* In1 Sb1 Se2 Te1 in R3m, +2% biaxial strain in the (0001) plane: PBE+D3(BJ) perpendicular strain ε_⊥ along the (0001) normal -2.496 %
* Sb2 Sn2 Te5 in R3m, +2% biaxial strain in the (0001) plane: r²SCAN+rVV10 perpendicular strain ε_⊥ along the (0001) normal -2.154 %
* Be2Zn3S3Se2 in R3m, -2.25% biaxial strain in the (0001) plane: PBEsol perpendicular strain ε_⊥ along the (0001) normal 1.227 %
* Co2 Ni2 Pd1 in R-3m, +1% biaxial strain in the (0001) plane: PBEsol perpendicular strain ε_⊥ along the (0001) normal -0.640 %
* Ca1 Cd2 P2 in P-3m1, +2% biaxial strain in the (0001) plane: PBEsol perpendicular strain ε_⊥ along the (0001) normal -1.369 %
* Cd1 O6 Sn2 Zn1 in R3, +0.5% biaxial strain in the (0001) plane: PBE perpendicular strain ε_⊥ along the (0001) normal -0.440 %
* ZrV5CN5 in P3m1, +2% biaxial strain in the (0001) plane: r2SCAN perpendicular strain ε_⊥ along the (0001) normal -0.888 %
* Mn2 P2 S3 Se3 in R3, +2% biaxial strain in the (0001) plane: rev-vdW-DF2 perpendicular strain ε_⊥ along the (0001) normal -1.096 %